Calculated properties

When the complex formed by tin substituting for hafnium and sulfur substituting for oxygen in monoclinic HfO2 (space group P2_1/c) (-1 charge state, spin-1/2, at the O site with 3 Hf neighbors at an average distance of 2.08 Å, near-C1 symmetry) is calculated with PBEsol on HSE06 geometries (remark: this charge is never the stable one), the total spin population on the Hf atoms is 0.14 electrons, the total spin population on the O atoms is 0.41 electrons, the total spin population on the S atoms is 0.15 electrons and the total spin population on the Sn atoms is 0.30 electrons.

When the homogeneous gas reaction IrH(CO)4 + SiCl2 → Ir(SiHCl2)(CO)4 (bond insertion) is calculated with ωB97X-D3(BJ), the interatomic distance of the former Ir–H bond in the product is 3.30 angstrom, the Ir–H Mayer bond order in the product (broken bond) is 0.00, the length of the newly formed Ir–Si bond in the product is 2.39 angstrom, the BO_Mayer(Ir–Si) of the new bond in the product is 0.78, the length of the newly formed Si–H bond in the product is 1.48 angstrom and the BO_Mayer(Si–H) of the new bond in the product is 0.94.

When an O atom (bonded to 1 In, 1 Ga and 2 Zn; 2.82 Å from the defect) (the higher in coupling of 2 such) at an O vacancy with one H 3.7 Å away (charge -1; as H on metal; the missing O was bonded to 1 In, 1 Ga and 2 Zn; the metals nearest to the vacant site are Ga at 1.2 Å, Ga at 1.7 Å, Ga at 2.8 Å, Zn at 3.0 Å and In at 3.3 Å) in amorphous InGaZnO4 (cooled at 3 K/ps) is calculated with LAK on r2SCAN geometries (remark: such values missed their lab check; a learned potential made the glass; it may ionize in a larger cell; metals trap two of the electrons, and in HSE06 such forms are almost never as stable as charge +1), the C_Q(¹⁷O) is 3.45 MHz.

We ran transition-state theory on HSE06-D3(BJ)//r2SCAN+rVV10 with a CCSD(T) cluster correction on the reaction N-H* + TiF4 → N-TiF3* + HF (first ligand exchange) on β-Si3N4(0001) with 6.0 NH2 and 6.0 NH per nm² (1.50 nm² cell) (remark: r2SCAN+rVV10 missed its lab check on barriers; the products lie above the transition state) and found that its log10 of the barrier-crossing rate in s⁻¹ per vacant site from the gas phase at 300 °C and 1 Torr is 0.7, its log10 of the barrier-crossing rate in s⁻¹ per vacant site from the gas phase at 400 °C and 1 Torr is 0.8, its common logarithm of the rate coefficient in s⁻¹ for reaction from the adsorbed state at T = 100 °C is -4.7, its common logarithm of the rate coefficient in s⁻¹ for reaction from the adsorbed state at T = 200 °C is -0.9, its common logarithm of the rate coefficient in s⁻¹ for reaction from the adsorbed state at T = 300 °C is 1.6 and its common logarithm of the rate coefficient in s⁻¹ for reaction from the adsorbed state at T = 400 °C is 3.4.

We ran transition-state theory with Eckart tunneling on ωB97M-V//ωB97X-D3(BJ) on the gas-phase protolysis WOF4 + CH3SH → WO(CH3S)F3 + HF (remark: this method missed its lab check on rates) and found that its log10(k∞/k_coll) at 100 °C is -11.0, its log10(k∞/k_coll) at 200 °C is -9.7, its log10(k∞/k_coll) at 300 °C is -8.8 and its log10(k∞/k_coll) at 400 °C is -8.2.

When an F atom (bonded to Ta of the surface; one of 3 alike) of reacted ClF3 (split into Cl (on Ta) and 3 × F (on Ta)) on TaN(100) (cubic, clean, distorted) (adsorption density 0.65 nm⁻²) is calculated with PBEsol ΔSCF on r2SCAN+rVV10 geometries (remark: not checked against measurements; the thin slab distorts; the surface is metastable, as it has a lower form; the slab is probably too thin, so it may be 0.4 eV off; other products may be lower), the ΔEB(F 1s) + Φ(adsorbate-free surface), relative to the average over 3 F bonded to Cl in gaseous ClF3 is -5.45 eV.

We ran HSE06 ΔSCF on r2SCAN+rVV10 geometries on a surface O atom (bonded to H and 2 Zn; donating an H bond to O; 0.1 Å above the adsorbate-free surface's top heavy atom) beside intact adsorbed C2H4 on hydroxyl-terminated wurtzite ZnO(0001) with bridging OH at a surface density of 5.6 nm⁻² (adsorption density 0.92 nm⁻²) (remark: the slab has an unscreened polarization field; the slab's own field lowers the top's lines by roughly 0.2 eV against the substrate's; a bond of the surface opens) and found that its O 1s binding energy (referenced to the vacuum level of the adsorbate-free surface, calibrated to one measured line) is 533.73 eV and its O 1s BE shift from the substrate signal is 0.61 eV.

We ran r2SCAN+rVV10 on the band of the O-H stretch of hydrogen-bonded OH bonded to Si (the higher in wavenumber of 2 such; one mode per cell) at the reacting site after the step O-Hf(C5H5)(NMe2)2* → O-HfH(C5H5)(NMe2)* + MeN=CH2 (earlier: HfCp(NMe2)3 binds at O-H and loses NMe2 as HNMe2) on α-cristobalite SiO2(101) surface with 4.9 single silanol groups per nm² (in-plane cell area of 1.6 nm²) (remark: such values missed their lab check in r2SCAN+rVV10; the product may have lower forms; rough for a hydrogen-bonded group) and found that its anharmonic frequency (Morse estimate) is 3305 1/cm.

We ran ωB97M-V//r2SCAN+rVV10 on the reaction Al* + pyridine(g) → Al(py)* (py = pyridine) at a top Al atom (originally bonded to 6 F) on sixfold-coordinated site on the α-AlF3 (01-12) surface (surface area of 1.92 nm² per cell) (remark: not checked against measurements; a state may be metastable) and found that its reaction energy of the ligand uptake step is -1.91 eV.

When the complex formed by nitrogen substituting for oxygen and lanthanum substituting for hafnium in hafnium zirconium oxide (HfZrO4) (space group Pc) (polar orthorhombic phase, Hf and Zr in alternate (001) planes, charge +1, spin 1/2, on the O site with 2 Hf and 2 Zr at a mean 2.19 Å, about C1 symmetry, nucleus: La with 7 O at 2.27 to 2.77 Å and 1 N at 2.64 Å, part of the defect, 2.64 Å from the atom with the most spin) is calculated with PBEsol on HSE06 geometries (remark: this charge is never the stable one; the isotropic part lacks core polarization), the ¹³⁹La isotropic hyperfine coupling constant is -6.33 MHz and the axial component T of the ¹³⁹La A-tensor (A∥ = a_iso + 2T) is -2.33 MHz.

When strontium substituting for aluminum in wurtzite AlN (space group P6_3mc) (charge +2, spin 3/2, about Cs symmetry, nucleus: Al with 4 N at 1.85 to 1.94 Å, 1.94 Å from the atom with the most spin, mean of 2 alike) is calculated with HSE06 (remark: the ground state is unsure), the ²⁷Al CQ is 9.75 MHz, the EFG asymmetry parameter η is 0.51, the site spin magnetisation (Voronoi-cell integration) is -0.001 electrons, the l = 0 projected spin population in the atom's PAW sphere is -0.002 electrons, the local p-channel spin population (PAW-sphere projection) is -0.005 electrons and the d-projected spin magnetization within the atom's PAW sphere is 0.003 electrons.

We ran HSE06 on a regular Si atom (as a self-trapping site) near the interface of HfO2/SiO2 on Si(001) (amorphous HfO2 side of the first SiO2/HfO2 boundary, interface 2, depth 0.2 Å, site coordinated to 4 O) (remark: one site in one model) and found that its net spin moment of the cell at charge 0 is 0.00 μ_B.

When a vacuum-separated ZrO2 (001) slab containing 6 cation planes and constructed from the non-centrosymmetric orthorhombic structure (space group Pca2_1) (Ps ∥ c, 1×2, 2 OH⁻ added on the face the polarization points toward and 2 H⁺ on the opposite face, 1 Ta for Zr with 1 N for O per 53 Å² cell, dopants in the first cation layer at the face the polarization points away from) is calculated with one-shot HSE06 on r2SCAN+rVV10 orbitals and geometries (remark: not checked against measurements; sensitive to the arrangement of H; the k-mesh can miss a band edge), the IP of the P+ surface is 7.54 eV, the E_vac − E_VBM at the negative polar surface is 7.77 eV, the electron affinity (EA) on the face with positive polarisation charge is 2.22 eV, the EA of the negatively polarized surface is 2.45 eV and the calculated energy band gap (counting any surface states) is 5.31 eV.

When an O atom (neighbours Zn at 1.89 Å (which has 4 O), Zn at 1.98 Å (4 O), In at 2.04 Å (5 O)) in a-InGaZnO (In:Ga:Zn = 1:3:2) (pristine, quenched model 8, 1 eV broadening, energies calibrated against the measured ZnO peak) is calculated with r2SCAN with half a core hole (remark: such values missed their lab check; a learned potential made the glass), the X-ray absorption onset E_onset at the O K edge (0.25 Mb criterion) is 531.09 eV, the centroid energy of the O K-edge absorption spectrum between 528 and 548 eV is 538.77 eV, the O K-edge XANES peak energy (peak 1 of 3) is 534.3 eV, the O K-edge absorption peak energy (2nd of 3 peaks) is 537.4 eV and the energy of the 3rd of 3 absorption maxima at the oxygen K edge is 540.7 eV.

When the complex formed by an oxygen vacancy defect and gallium substituting for zirconium in m-ZrO2 (charge +2, spin 1/2, on the O site with 3 Zr at a mean 2.09 Å, about C1 symmetry, nucleus: Zr with 7 O at 2.03 to 2.68 Å, 2.68 Å from the atom with the most spin) is calculated with DD-PBE0 on HSE06 geometries (remark: the isotropic part is numerically unsure by about 3 MHz; the isotropic part lacks core polarization), the isotropic hyperfine parameter a for zirconium-91 is 2.71 MHz.

We ran r2SCAN-D4/SMD//B3LYP-D4 on the aqueous Al(OH)2(H2O)-NH2 + HBr reaction (Al–N cleavage, AlN cluster model) (3 additional explicit water molecules, 1 M preassociated etchant, incoming ligand binds to the metal first) (remark: this method missed its lab check; the metal has fewer neighbors than in many solids, so may react far more easily than its film; the metal may hold too few waters; ωB97M-V's barriers on metals are below measured ones) and found that its Gibbs free energy of activation ΔG‡ at 25 °C for the greatest climb from the reactants or any previously reached minimum is 61.0 kJ mol⁻¹ and its common logarithm of the transition-state theory (TST) rate per bond per second with 1 molar pre-associated etchant at 25 °C is 2.1.

When the reaction CoCp(CO)2* → Co(CO)2* + (Cp)* on Si-terminated CoSi2(111) precovered with 6.1 I per nm² (1.49 nm² cell) is calculated with RPBE//rev-vdW-DF2 (remark: the layer rearranges into a higher form than its reference, and a lower one may exist; the search may have missed a lower arrangement of the layer; a lower path may have been missed; only an estimate, as no saddle converged; DFT didn't follow the whole path), the apparent activation energy relative to the gas-phase reactant is 3.78 eV.

We ran G0W0@ωB97X-D3(BJ)//ωB97X-D3(BJ) on gaseous NbF5(C2H4) (name: (ethylene)pentafluoroniobium) (remark: not checked against measurements) and found that its IE of occupied level 1, numbered from the top with degenerate levels merged is 11.9 eV, its IE of occupied level 2, numbered from the top with degenerate levels merged is 14.2 eV, its IE of occupied level 3, numbered from the top with degenerate levels merged is 14.4 eV, its IE of occupied level 4, numbered from the top with degenerate levels merged is 15.0 eV, its IE of occupied level 5, numbered from the top with degenerate levels merged is 15.5 eV and its IE of occupied level 6, numbered from the top with degenerate levels merged is 15.6 eV.

When C at a subsurface interstitial site of Si-terminated ZrSi2(021) (c < a < b, 1.6 C nm⁻², lowest-energy position down to 2.58 Å below the surface) is calculated with rev-vdW-DF2 (remark: a host atom moved far off its site), the C height above the topmost atoms of the clean surface is -0.57 angstrom, the C–Si nearest-neighbour distance is 1.86 angstrom and the Bader charge of the carbon atom is -2.23 e.

We ran HSE06 on the complex formed by zirconium substituting for yttrium and germanium substituting for yttrium in cubic Y2O3 (charge +1, spin 1/2, on the Y site with 6 O at a mean 2.28 Å and the Y site with 6 O at a mean 2.28 Å, about C1 symmetry, nucleus: O with 1 Zr at 2.00 Å and 2 Y at 2.21 to 2.30 Å, 3.04 Å from the atom with the most spin) (remark: this charge is never the stable one) and found that its ¹⁷O A-tensor eigenvalue of smallest magnitude is -23.8 MHz, its intermediate-magnitude principal value of the ¹⁷O hyperfine tensor is -24.0 MHz, its principal component of A(¹⁷O) with the largest absolute value is -41.4 MHz and its core-polarization contribution to the ¹⁷O isotropic hyperfine coupling constant is 4.34 MHz.

When the complex formed by an interstitial fluorine atom and platinum on a lattice site in diamond cubic Si (net magnetization 1 μB (q = 0), 0 μB (q = -1), metastable geometry for q = -1) is calculated with HISS (remark: such values missed their lab check), the vertical emission energy for recombination of a conduction band electron with the defect in charge state 0 is 0.10 eV, the vertical defect-to-conduction-band transition energy, initial charge -1 is 0.40 eV, the vertical PL energy, valence band hole captured by the defect at q = -1 is 1.02 eV and the vertical photoionization energy for hole emission from charge state 0 is 1.32 eV.

When a W atom (bonded to 1 H at 1.84 Å and 10 W at 2.65 to 3.18 Å; bonded to the added H; 2.1 Å into the electrode from the electrode's outer plane) at interstitial H (3.3 Å into the electrode from the electrode's outer plane) in a stack of metal-insulator-metal stack (monoclinic HfO2(010), W(110) electrodes, O excess of 5.6 atoms/nm²) is calculated with r2SCAN ΔSCF (remark: atoms' shifts narrowly missed their lab check; one small model of the interface), the W 4f binding energy shift with respect to the same atom without the defect is 0.11 eV.

When randomly placed Al atoms on Ni sites in Ni3Al (space group Pm-3m) (5.8 per 100 lattice sites, or 8% of the Ni sites, begun with parallel moments, atoms at rest, averaged over directions, two spin channels in parallel) is calculated with LDA + Kubo-Greenwood on PBEsol geometries (remark: the extrapolation to zero broadening is over 20% unsure; spin mixing could raise it; spin-orbit coupling, which is left out, would probably raise it; any ferromagnetism of this host is weak, and may not be real), the residual (zero-temperature) resistivity is 50.3 μΩ-cm and the ratio of residual resistivity ρ0 to defect content is 8.7 μΩ cm per % of sites.

We ran CCSD(T)//ωB97X-D3(BJ) on the gas-phase dissociative ionization e⁻ + Mn(allyl)2 → Mn(allyl)⁺ + allyl + 2 e⁻ (remark: not checked against measurements; a large triples correction; a ground state's spin is unsure) and found that its thermodynamic threshold (T = 0 K) is 8.99 eV.

We ran r2SCAN with semicore states on a Ga atom (bonded to 5 O at 1.86 to 2.11 Å) in amorphous In-Ga oxide (In:Ga = 3:1) (defect-free, quenched sample 5) (remark: such values missed their lab check; a learned potential made the glass) and found that its quadrupole interaction constant C_Q of the ⁷¹Ga nucleus is -13.5 MHz.

We ran HISS on C on Si's site near the interface of nitrided SiO2 on 4H-SiC(11-20) (6.8 Å into the 4H-SiC from interface 1) (remark: one site in one model; shallow levels aren't counted) and found that its q (stable for all EF in the 4H-SiC gap) is 0.00 e.

We ran r2SCAN ΔSCF on N on O's site next to a vacancy of O in rhombohedral LaAlO3 (space group R-3c) (charge -1, atom: O with 2 Al at 1.88 to 1.92 Å and 4 La at 2.52 to 2.81 Å, 2.7 Å from the defect) (remark: such values missed their lab check) and found that its O 1s core-electron binding energy shift (ΔCEBE) relative to the pristine lattice is -0.23 eV, its initial-state term of ΔEB(O 1s) (defective minus perfect crystal) is -0.21 eV and its final-state contribution to the O 1s core-level shift relative to the perfect crystal is -0.02 eV.

When the reaction Rh(MeCp)(chd)* → Rh(chd)* + (MeCp)* on Rh(211) precovered with 11.2 H per nm² (1.78 nm² cell, chd: 1,3-cyclohexadiene) is calculated with harmonic transition-state theory on rev-vdW-DF2 (remark: this method missed its lab check on clean surfaces' barriers; an adsorbate's ring lies on the surface, and has nearly left its metal; may be too fast, as any rise to the separated fragments isn't counted), the lg(k_fwd/s⁻¹) at 200 °C is 10.5, the lg(k_fwd/s⁻¹) at 300 °C is 11.0 and the lg(k_fwd/s⁻¹) at 400 °C is 11.3.

We ran r2SCAN on Br at a vacancy trap on the Al sublattice of RhAl intermetallic (space group Pm-3m) (bromine with 8 Rh and 6 Al in its coordination shell) and found that its d_min(Br-Rh) is 2.70 angstrom, its d_min(Br-Al) is 3.00 angstrom and its Br offset from the closest perfect-lattice Al position (a vacancy) is 0.00 angstrom.

We ran r2SCAN on PBEsol geometries on a random distribution of Zn on the Al sublattice of CuAl2 intermetallic (space group I4/mcm) (9% of Al sites, equivalent to 6.2 per 100 total lattice sites) and found that its DOS at EF is 0.33 states/(eV atom).

We ran HSE06 on gold substituting for silicon in 3C-SiC (ground-state configuration in each charge state) (remark: the spin is unsure; it may have changed its form; not checked against measurements) and found that its ΔE_form (+1% strain, uniaxial stress ∥ [110], q = -1, EF at VBM, most stable orientation) is -196 meV.

We ran PBEsol on a single Ge atom adsorbed on Mo(100) and found that its nearest-neighbor Mo distance at the saddle point of the minimum-barrier hop is 2.48 angstrom, its adatom z coordinate at the saddle point of the easiest hop, with the clean surface's topmost atom at z = 0 is 1.82 angstrom, its Bader charge at the saddle point of the lowest-barrier hop is -0.29 e and its magnitude of the adatom's Hirshfeld spin moment at the transition state of the lowest-barrier hop is 0.00 μ_B.